| Formula | Symmetry | Functional | Remark | Total magnetic moment per atom [μB per atom] |
|---|---|---|---|---|
| NiO6Y3 | R-3 | r2SCAN+U | the magnetic order is undecided | 0.10 |